DFT results

PBEsol predicts that a (100)-oriented surface of CoPd3 [I4/mmm, no. 139] (3.8 Å film) has a surface energy σ of 1.95 J m-2. HSE06 predicts that a selenium dopant on a phosphorus site in GaAl3PSb3 [Amm2, no. 38] (1 in 4) has a computed widest gap in the density of states around E_F of 0.613 eV and a computed E_gap (HOMO-LUMO) of 0.000 eV. HSE06 predicts that neutral antisite lanthanum on the gold sublattice in La3Au2Cu4 [C2/m, no. 12] (27-atom cell, from the pure elements) (remark: doubtful: it includes the strain energy of another functional's geometry) has a formation energy E_f of 2.48 eV. PBEsol predicts that an indium dopant on a gallium site in BaAu2GaGe [Cmme, no. 67] (1 in 6) has a substitutional energy of 0.14 eV. PBEsol predicts that the (110) surface of V2Cr2GaSe8 [Imm2] (5.0 Å film) has a surface energy σ of 0.37 J m-2. r2SCAN predicts that a scandium dopant on a niobium site in L12 NbRu3 (1 in 8) (remark: doubtful) has a substitutional energy of 0.42 eV. HSE06 gives neutral antisite scandium on the aluminum sublattice in Sc2MoAl3 [R-3m, no. 166] (24-atom cell, from the pure elements) (remark: doubtful: it includes the strain energy of another functional's geometry) a formation energy E_f of 1.84 eV. When bulk FeAsSe (arsenopyrite type, P21/c) is measured, the band gap is 0.6 eV (ceramic, thermal gap, from data at 600-900 K, resistivity versus temperature). EV93 predicts that the (100) surface of FeAsSe [P21/c] (10.7 Å film) has a computed direct band gap of 0.261 eV. PET-MAD-S 1.6 (machine-learned potential) gives a (101)-oriented surface of Mg4ZnIn5 [P4/mmm, no. 123] (6.3 Å film) a surface energy σ of 0.55 J m-2. r2SCAN predicts that a (11-20)-oriented surface of AgBr3 [R-3m, no. 166] (6.3 Å film) has an ionization potential of 6.51 eV. r2SCAN+rVV10 predicts that LaNiSb [P63/mmc, no. 194] has a volume of 23.5 Å³/atom. In the lab, Zn3P2 (P42/nmc) shows a formation enthalpy of -38 kcal/mol (298 K). SCAN+rVV10 predicts that alpha-Zn3P2 [P42/nmc, no. 137] (remark: doubtful: it includes the strain energy of another functional's geometry) has a formation energy per atom of -0.20 eV/atom. HSE06 gives the (101) surface of Zr3NbPd2 [P4/mmm] (12.7 Å film) a density of states N(E) averaged over approximately E_F ± 0.2 eV of 0.782 states/eV per atom. MACE-MPA-0 (machine-learned potential) predicts that neutral antisite palladium on the germanium sublattice in Sr2Pd3Ge [R-3m, no. 166] (24-atom cell, from the pure elements) has a formation energy E_f of 0.19 eV. PBEsol predicts that a nitrogen dopant on an oxygen site (next to 2 Cu) in YCuO3 [Pbcm, no. 57] (1 in 24) has a substitutional energy of 4.03 eV. MACE-MPA-0 (machine-learned potential) gives a cadmium dopant on a magnesium site in MgSc3Ir2 [P4/mmm, no. 123] (1 in 4) (remark: doubtful: it relaxed to a cell whose proportions differ from the given one's by over 8%) a substitutional energy of -0.48 eV.